DFT results

## SrAg4Ge2 [P2/m], neutral Ag interstitial, 28-atom cell, from the pure elements
DFT (PBEsol) results
formation energy: 1.68 eV

## LaRu2Sb2 [P4/nmm], neutral La vacancy, 30-atom cell, from the pure elements
DFT (PBEsol) results
formation energy: 4.55 eV

## Ge4Si3 [I-4m2, #119], neutral H interstitial, 28-atom supercell, Si-rich conditions
DFT-LDA results
remark: doubtful: it includes the strain energy of another functional's geometry
formation energy: 1.23 eV

## Ba6S5Te [C2/m, #12], neutral H interstitial, supercell size: 36 atoms, reference: pure elements
r²SCAN+D3(BJ) results
formation energy: 1.59 eV